Simulation summary

With HSE06, we obtain for vacancy-assisted diffusion of substitutional oxygen on nitrogen sites in GaN (path: the lowest for long-range travel within one plane, charge +2) (remark: the pair may not be bound; not checked against measurements) a diffusion barrier of 4.10 eV.
With transition-state theory on PBE0-D3(BJ)//ωB97M-V, we obtain for the gas-phase reaction WBr4 + H2 → WHBr3 + HBr (remark: not checked against measurements; the saddle lies below the separated products; oxidative addition wasn't searched) a log10 of the pseudo-first-order rate constant in s⁻¹ at 100 Pa of co-reactant and 200 °C of -6.3, a log10 of the pseudo-first-order rate constant in s⁻¹ at 100 Pa of co-reactant and 300 °C of -4.3 and a log10 of the pseudo-first-order rate constant in s⁻¹ at 100 Pa of co-reactant and 400 °C of -2.9.
Calculations on Al6Re (Cmcm) with r2SCAN yield an a-axis lattice constant of 7.590 Å, a cell length b of 6.573 Å and a cell length c of 8.9986 Å.
Calculations on atomic O coadsorbed with 2.0 preadsorbed CH2CHCH2 per nm² on Rh(111) (in-plane cell area 1.01 nm²) with optB88-vdW//rev-vdW-DF2 (remark: the same calculation in rev-vdW-DF2 missed its lab check on clean surfaces) yield a ΔE_form (ref. H2O(g) and H2(g)) of 0.11 eV and a coverage-induced change in adsorption energy from the clean surface (positive if weaker) of -0.05 eV.
With ωB97M-V//ωB97X-D3(BJ), we obtain for the gas-phase dissociative ionization e⁻ + Zr(CF3)(OMe)3 → Zr(OMe)3 + CF3⁺ + 2 e⁻ (remark: not checked against measurements) a 0 K thermochemical limit for the reaction of 12.24 eV.
Calculations on α-BaAl2Ge2 (geometry optimized at the r²SCAN level, axis convention b < a < c) with HSE06 (remark: its Fermi surface is small, so slight doping could change this greatly) yield a Sharvin conductance per unit area through the (001) plane of 0.00959 ×10¹⁵ S/m², a Sharvin conductance per unit area through the (100) plane of 0.0157 ×10¹⁵ S/m², a Sharvin conductance per unit area through the (010) plane of 0.0267 ×10¹⁵ S/m², a Sharvin conductance per unit area through the (110) plane of 0.0254 ×10¹⁵ S/m², a Sharvin conductance per unit area through the (101) plane of 0.0138 ×10¹⁵ S/m² and a Sharvin conductance per unit area through the (011) plane of 0.0252 ×10¹⁵ S/m².
Calculations on γ-TiCu (P4/nmm, No. 129) with RPBE (remark: not checked against measurements) yield a ρλ along the a axis at constant λ of 10.2 ×10⁻¹⁶ Ω m², a ρλ along the c axis at constant λ of 15.3 ×10⁻¹⁶ Ω m² and an orientation-averaged ρ₀λ figure of merit in the constant-mean-free-path approximation of 11.4 ×10⁻¹⁶ Ω m².
Calculations on Si on W's site in amorphous W36Si14N50 (mean over sites) with RPBE on r2SCAN geometries (remark: not checked against measurements; a learned potential made the glass; some hops don't start from their lowest state; some hops end in hardly any well; the glass settled further at some sites; some hops differ from the host atom's; sites were chosen for an easy hop of the host's atom) yield a relative activation energy for vacancy hopping vs W (barrier difference less binding) of -0.97 eV.
With RPBE//rev-vdW-DF2, we obtain for CH3C(O)O on Ru(0001) (remark: the same calculation in rev-vdW-DF2 missed its lab check) a formation energy relative to CH4(g), H2O(g) and H2(g) of 2.06 eV.
Calculations on the reaction [C4H7O2]* + Mo(CO)6 → [C4H7O2]Mo(CO)5* + CO at a full inhibitor layer of butanoic acid (bound by nPrCOOH + NH2* → C4H7O2* + NH3; 4.3 per nm²), less one molecule per cell, on a-Si3N4 surface bearing 4.3 NH2 groups and 4.3 NH groups per nm² (1.16 nm² supercell, gas pressure 10 Pa) with transition-state theory on r2SCAN+rVV10 (remark: not checked against measurements; its edge-sharing tetrahedra may be unusually reactive; one patch of a glass that a learned potential made; the slab has a lower form; with estimated vibrations) yield a log10 of the site-normalised net rate (s⁻¹) at 150 °C, parallel reactions not considered of -10.2, a log10 of the site-normalised net rate (s⁻¹) at 250 °C, parallel reactions not considered of -8.3 and a log10 of the site-normalised net rate (s⁻¹) at 350 °C, parallel reactions not considered of -6.9.
Calculations on an F atom (in F4Hf; bonded to Hf; one of 3 alike) of reacted HfF4 (turned into ClF4Hf (with Cl from the slab, on Si)) on silicon (100) surface in the 2×1 reconstruction with one chlorine atom bonded to each dimer atom (coverage 0.85 × 10¹⁴ cm⁻²) with HSE06 ΔSCF on r2SCAN+rVV10 geometries (remark: not checked against measurements; other products may be lower) yield a ΔBE(F 1s) vs. F bonded to Hf in HfF4(g) of -2.36 eV.
With CCSD(T)//ωB97X-D3(BJ), we obtain for the gas-phase dissociative electron attachment e⁻ + TiCl2(NMe2) → TiCl(NMe2) + Cl⁻ (remark: not checked against measurements) a 0 K thermochemical limit for the reaction of 1.51 eV.
With harmonic transition-state theory on RPBE//rev-vdW-DF2, we obtain for the reaction SiI2OCH3* → CH3O* + SiI2* on Si-terminated NbSi2(10-12) (remark: the surface itself rearranges) a common logarithm of the rate constant of the back reaction in s⁻¹ per site, at 300 °C and unit coverages of 10.3.
With ωB97M-V//ωB97X-D3(BJ), we obtain for the gas-phase ion-pair formation e⁻ + Nb(NH2)2 → Nb(NH2)⁺ + NH2⁻ + e⁻ (remark: not checked against measurements) a 0 K thermochemical limit for the reaction of 9.78 eV.
With harmonic transition-state theory on r2SCAN+rVV10//rev-vdW-DF2, we obtain for the reaction TaI5* → TaI4* + I* on Si-terminated TaSi2(10-12) (remark: the same calculation in rev-vdW-DF2 missed its lab check on barriers; the saddle has no imaginary mode on a rigid slab; the saddle is mainly another motion than the bond's breaking; further bonds break past the saddle) a lg(k_fwd/s⁻¹) at 200 °C of 10.9, a lg(k_fwd/s⁻¹) at 300 °C of 11.2, a lg(k_fwd/s⁻¹) at 400 °C of 11.4 and a log10 of the reaction probability per gas-surface collision at 300 °C of 0.0.
Calculations on an In atom (bonded to 6 O; 3.66 Å from the defect) at interstitial H (charge +1; as a hydroxyl; nearest metals Ga at 2.4 Å, In at 2.5 Å, In at 2.7 Å, In at 2.9 Å and In at 3.0 Å) in amorphous-phase InGaZnO4 with LAK on r2SCAN geometries (remark: such values missed their lab check, which had only other elements; a learned potential made the glass) yield a nuclear quadrupole interaction constant C_Q(¹¹⁵In) of 164 MHz.
With HISS, we obtain for an O vacancy near the interface of a HfO2 and SiO2 bilayer on Si(001), HfO2 outermost (amorphous HfO2 side of the first SiO2/HfO2 boundary, interface 2, depth 4.5 Å, site coordinated to 3 Hf) (remark: one site in one model; shallow levels aren't counted; a lower structure may be missing) a most stable charge state over the full Si bandgap of 2 e.
Calculations on gaseous AlCl2(NMe2)⁺ (doublet, cation of: dichloro(dimethylamido)aluminium) with ωB97X-D3(BJ) yield a central atom–ligand distance d(Al–Cl) of 2.035 Å, a distance between the aluminum and nitrogen atoms of 1.914 Å, a θ(Cl–Al–Cl) of 134 deg and a Cl–Al–N valence angle of 113 deg.
With r2SCAN + Boltzmann transport with a constant mean free path, we obtain for ZrIr (Cmcm) (r2SCAN structure, axes a < c < b) (remark: this method missed its lab check; so anisotropic that a polycrystal's value can lie far from the mean) a Hall carrier density at 295 K from the absolute value of the average Hall coefficient of 1.30 ×10²² cm⁻³ and a Hall mobility per nanometre of carrier mean free path (T = 295 K) of 2.78 cm²/Vs.
With harmonic transition-state theory on optB88-vdW//rev-vdW-DF2, we obtain for conversion of the ring species cyclo[CH2CH2CH2CH2CHCH]* to cyclo[CH2CH2CH2CHCHCH]* with release of H* onto W(110) (remark: the same calculation in rev-vdW-DF2 missed its lab check on barriers) a lg(k_fwd/s⁻¹) at 200 °C of 11.4, a lg(k_fwd/s⁻¹) at 300 °C of 11.6, a lg(k_fwd/s⁻¹) at 400 °C of 11.8, a common logarithm of the rate constant of the back reaction in s⁻¹ per site, at 300 °C and unit coverages of 6.9 and a log10 of the reaction probability per gas-surface collision at 300 °C of 0.0.
Calculations on Co_i in monoclinic HfO2 (charge +2, spin 1/2, about Ci symmetry, nucleus: Hf with 7 O at 2.05 to 2.23 Å and 1 Co at 2.53 Å, 2.53 Å from the atom with the most spin, mean of 2 alike) with r2SCAN on HSE06 geometries (remark: hardly checked against measurements for such a metal; the isotropic part lacks core polarization) yield an isotropic hyperfine coupling constant of ¹⁷⁷Hf of -0.21 MHz and a ¹⁷⁷Hf anisotropic hyperfine parameter b (A∥ = a + 2b) of 0.29 MHz.
Calculations on SiH2(NEt2)2 adsorbed on fluorinated monoclinic ZrO2(-111), with 18.0 F per nm² (associative (non-dissociative) adsorption at 0.75 nm⁻²) with r2SCAN+rVV10 (remark: not checked against measurements; the surface is metastable, as it has a lower form; a bond of the surface opens) yield an E_ads (negative for stable adsorption) of -1.06 eV.
With harmonic transition-state theory on rev-vdW-DF2, we obtain for Cl abstraction from SiCl3OC(CH3)(CHC(CH3)(O))* by the Ru/Si-terminated CsCl-type RuSi(110) surface to give SiCl2OC(CH3)(CHC(CH3)(O))* and Cl* (remark: this method missed its lab check on barriers; a lower, chelated state may have been missed) a lg(k_fwd/s⁻¹) at 200 °C of 5.4, a lg(k_fwd/s⁻¹) at 300 °C of 6.6 and a lg(k_fwd/s⁻¹) at 400 °C of 7.4.
With RPBE, we obtain for CsCl-type OsSi (remark: not checked against measurements) a resistivity–mean free path product, constant-λ approximation of 15.3 ×10⁻¹⁶ Ω m².